compound  symmetry  system  theory  result
C<sub>2</sub>H<sub>4</sub>S<sub>2</sub>  #33  -  HSE06+BSE  binding energy of the first direct exciton 2.526 eV
MgCN2  P63/mmc  -  HSE06+BSE  binding energy of the first direct exciton 1.438 eV; refractive index at 589 nm including excitonic effects 1.859
CCl<sub>3</sub>F<sub>3</sub>Pb  #12  -  HSE06+BSE  binding energy of the first direct exciton 2.461 eV; optical gap (lowest bright exciton) 1.806 eV
Ca3WO6  P21/c  -  HSE06+BSE  binding energy of the first direct exciton 1.323 eV; optical gap (lowest bright exciton) 4.072 eV; optical absorption threshold at 10 per micron 3.965 eV; reflectance R at λ = 589 nm 13.38 %; refractive index at 589 nm 2.154
NbTa<sub>3</sub>Sc<sub>4</sub>O<sub>16</sub>  #5  -  HSE06+BSE  binding energy of the first direct exciton 0.572 eV; refractive index at 589 nm including excitonic effects 2.287
Cs3TlF6  I4/mmm  -  HSE06+BSE  binding energy of the first direct exciton 2.193 eV; optical gap (lowest bright exciton) 4.143 eV; optical absorption threshold at 10 per micron 4.026 eV; reflectance R at λ = 589 nm 5.601 %; refractive index at 589 nm 1.620
ferroelectric thiourea (thiocarbamide)  -  -  G0W0+BSE  binding energy of the first direct exciton 1.660 eV; optical gap (lowest bright exciton) 5.402 eV; refractive index at 589 nm including excitonic effects 1.757
RbCdSbCl6  P312  +1.2% biaxial strain in the (0001) plane  HSE06+BSE  binding energy of the first direct exciton 0.992 eV; optical gap (lowest bright exciton) 3.363 eV; refractive index at 589 nm including excitonic effects 2.053
CsCuC2  P4/mmm  -  HSE06+BSE  binding energy of the first direct exciton 0.885 eV; optical gap (lowest bright exciton) 2.237 eV; optical absorption threshold at 10 per micron 2.071 eV
WK<sub>4</sub>O<sub>5</sub>  #79  under biaxial strain of -1% in the (110) plane  HSE06+BSE  binding energy of the first direct exciton 1.809 eV; optical gap (lowest bright exciton) 3.647 eV; refractive index at 589 nm including excitonic effects 1.831
Cs<sub>2</sub>SiH<sub>6</sub>  #225  [001] axis strained uniaxially by +2%  HSE06+BSE  binding energy of the first direct exciton 0.777 eV; refractive index at 589 nm including excitonic effects 1.944
Sr3PbHf2O9  P-3m1  -  HSE06+BSE  binding energy of the first direct exciton 0.977 eV; optical gap (lowest bright exciton) 4.439 eV; optical absorption threshold at 10 per micron 4.353 eV; reflectance R at λ = 589 nm 12.44 %; refractive index at 589 nm 2.090